DFT results

Task: estimate the HISS result for oxygen vacancy with incorporated nitrogen near the interface between amorphous HfO2 and the amorphous In2O3 beneath it (0.0 Å into the amorphous HfO2 from interface 1) (remark: one site in one model; shallow levels aren't counted; includes a wider rearrangement of the stack).
Answer: stable charge with the Fermi level at the VBM of amorphous In2O3 4 e and stable charge with the Fermi level at the CBM of amorphous In2O3 -1 e